When GeO8Zr3 in No. 121 (+0.8% equibiaxial strain in (001)) is calculated with HSE06@PBE, the calculated smallest direct gap is 6.149 eV. When CaO6SrZr2 in No. 225 is calculated with rSCAN, the calculated smallest direct gap is 3.858 eV. We ran PBE on cubic barium titanate in No. 221 and found that its calculated smallest direct gap is 1.979 eV. In experiments on it, the band gap is 3.41 eV (thermal gap from high-temperature equilibrium conductivity (above 600 C), conductivity minimum vs PO2). We ran HSE06 on Cu7O4Tl in No. 12 and found that its calculated smallest direct gap is 1.581 eV. We ran HSE06@PBE on Al3As2Sb in No. 44 (+1% uniaxial deformation along [010]) and found that its calculated smallest direct gap is 1.649 eV. We ran PBE0@PBE on AgLiNbO6Ta in No. 146 (uniaxial ε_[0001] = +2%, ε⊥ = 0) and found that its calculated smallest direct gap is 5.099 eV. When α-PbO2-type titanium dioxide (+1% uniaxial deformation along [001]) is calculated with PBEsol0, the calculated smallest direct gap is 4.928 eV. Experimentally, unstrained TiO2 (anatase, I41/amd) has a smallest direct gap of 3.5 eV. When Mo3Se8W in No. 187 is calculated with rev-vdW-DF2, the calculated smallest direct gap is 1.312 eV. When a free-standing 2D crystal of S4SeTe3Zr4 (same cell size and shape as Sn4S4Te3Se) is calculated with HSE06, the calculated smallest direct gap is 0.461 eV. When cubic barium stannate in No. 221 (+0.5% uniaxial deformation along [111]) is calculated with PBE0@PBE, the calculated smallest direct gap is 3.683 eV. In experiments on unstrained BaSnO3 (Pm-3m), the smallest direct gap is 3.5 eV (single crystal, onset of direct absorption, approximate, ellipsometry). When HZO in No. 11 is calculated with HSE06@PBE, the calculated smallest direct gap is 6.328 eV. We ran HSE06@PBE on O8Pb6Si in No. 186 and found that its calculated smallest direct gap is 3.259 eV. When O6SiTi2 in No. 5 (-3% uniaxial deformation along [001]) is calculated with GW (G0W0 from PBE), the calculated smallest direct gap is 6.329 eV. When InO3Sc in No. 156 is calculated with GW (G0W0 from PBE), the calculated smallest direct gap is 3.366 eV. When Ca3AsBi in Pm-3m is calculated with HSEsol, the calculated smallest direct gap is 0.356 eV. We ran PBEsol on Cd4Mg2S3Te3 in No. 156 (same cell size and shape as Mg2Zn4S3Te3) and found that its calculated smallest direct gap is 0.246 eV.